First-principles data

transition-state theory on RPBE with r2SCAN+rVV10's prefactor run on Mo/Cu(110) (single adatom, 1.5% biaxial tensile strain) (remark: not checked against measurements; the adatom is metastable, as it's lower once it enters or rearranges the surface; only a scale, as the barrier is under 3 kT) finished: jump rate per path along the easiest diffusion direction at 400 °C = 1.1e+11 s⁻¹
transition-state theory on r2SCAN+rVV10 run on single Cu adatom on the Mo(110) surface whose outermost layer is one-quarter Ga (remark: not checked against measurements; the added element's arrangement is assumed) finished: jump rate per path along the easiest diffusion direction at 25 °C = 99000 s⁻¹, jump rate per path along the easiest diffusion direction at 100 °C = 2.7e+06 s⁻¹, jump rate per path along the easiest diffusion direction at 250 °C = 1.1e+08 s⁻¹, jump rate per path along the easiest diffusion direction at 400 °C = 9e+08 s⁻¹
transition-state theory on RPBE with r2SCAN+rVV10's prefactor run on single Cu adatom on the Ru(0001) surface whose outermost layer is one-quarter Pt (remark: not checked against measurements; the added element's arrangement is assumed; only a scale, as the barrier is under 3 kT) finished: jump rate per path along the easiest diffusion direction at 400 °C = 9.5e+10 s⁻¹
transition-state theory on r2SCAN+rVV10 with PBEsol's prefactor run on single Ru adatom on the W(110) surface whose outermost layer is one-quarter Mn (remark: not checked against measurements; the added element's arrangement is assumed) finished: jump rate per path along the easiest diffusion direction at 25 °C = 3.1e-06 s⁻¹, jump rate per path along the easiest diffusion direction at 100 °C = 0.011 s⁻¹, jump rate per path along the easiest diffusion direction at 250 °C = 130 s⁻¹, jump rate per path along the easiest diffusion direction at 400 °C = 23000 s⁻¹
transition-state theory on rev-vdW-DF2 with r2SCAN+rVV10's prefactor run on a single Mo adatom on TiN(111), with a full layer of O in the places of the next N (remark: the same calculation in r2SCAN+rVV10 missed its lab check on barriers; an idealized termination) finished: jump rate per path along the easiest diffusion direction at 25 °C = 1.2e-10 s⁻¹, jump rate per path along the easiest diffusion direction at 100 °C = 5e-06 s⁻¹, jump rate per path along the easiest diffusion direction at 250 °C = 0.94 s⁻¹, jump rate per path along the easiest diffusion direction at 400 °C = 790 s⁻¹